Simulation summary

compound & space group & system & theory & remark & result \\
\hline
fully passivated Si(100)-2×1 with one NH2 on each dimer atom along one side of the row and one H on each along the other & - & band of the wag of NH2 bonded to Si (4 modes per cell) at the reacting site before the step N-H* + HfCl4 → N-HfCl3* + HCl, simulation cell of 1.2 nm² & r2SCAN+rVV10 & - & harmonic wavenumber of the band's lowest mode 532 cm-1; harmonic wavenumber of the band's highest mode 550 cm-1 \\
amorphous HfAl2O5 & - & one Ne atom, at one cell's bottleneck, in a ring of 2 Al, 2 Hf and 4 O atoms, centred 1.65 Å from the nearest atom of the undisturbed glass, closest contact Ne to Al 2.15 Å & r2SCAN on r2SCAN+rVV10 geometries & not checked against measurements; a learned potential made the glass & barrier to permeation (highest point of the easiest path through the glass, relative to the free gas) 3.13 eV; barrier to diffusion (highest point of the easiest path through the glass, relative to the lowest site) 2.47 eV \\
HfO2 & Pca21 & Y on Hf's site next to a vacancy of O, in its lowest form at each charge & r2SCAN meta-GGA & not checked against measurements & lowest principal value of the elastic dipole (positive if it expands the crystal) (charge +1, Fermi level at the valence band top) 4.0 eV; middle principal value of the elastic dipole (positive if it expands the crystal) (charge +1, Fermi level at the valence band top) 7.3 eV; highest principal value of the elastic dipole (positive if it expands the crystal) (charge +1, Fermi level at the valence band top) 10.7 eV \\
indium gallium oxide (amorphous, 1 In per 2 Ga) & - & O atom (neighbours In at 1.99 Å (which has 4 O), In at 2.02 Å (5 O), Ga at 2.05 Å (5 O); 2.85 Å from the defect) at an O vacancy (charge +2; the missing O was bonded to 1 In and 2 Ga; nearest metals Ga at 2.4 Å, In at 2.5 Å, Ga at 2.5 Å, In at 3.1 Å and Ga at 3.6 Å) & r2SCAN meta-GGA & such values missed their lab check; a learned potential made the glass; includes a lasting rearrangement of the glass & quadrupole coupling C_Q of ¹⁷O 5.27 MHz; field-gradient asymmetry η 0.60 \\